DFT results

stannite HgCu2GeTe4
functional: GGA-PBEsol
E_form: -0.1 eV/atom